DFT results

amorphous InGaZnO₄ quenched at 3 K/ps, Zn atom (bonded to 4 O at 1.98 to 2.10 Å), no defects, quench #4
functional: r2SCAN with semicore states
remark: such values missed their lab check; a learned potential made the glass
⁶⁷Zn quadrupole coupling constant (C_Q): -24.5 MHz